Calculated properties

We ran LDA on a Ga<sub>Ge</sub> center (site 3 of 4) in a sheet of Ge<sub>4</sub>SSe<sub>3</sub> (on 1 of 16 sublattice sites) and found that its WF is 4.58 eV.
When the (100) face of orthorhombic PdCu<sub>5</sub> (Cmmm) (film 3.7 angstroms in thickness) is calculated with optB88-vdW, the WF is 4.94 eV.
When the (001) face of orthorhombic LaRhSn<sub>2</sub> (Cmcm) (film 4.6 angstroms in thickness) is calculated with HSE12, the WF is 4.05 eV.
When the (11-20) face of rhombohedral Sr<sub>2</sub>PdZn (R3m) (film 4.4 angstroms in thickness) is calculated with r2SCAN, the WF is 2.62 eV.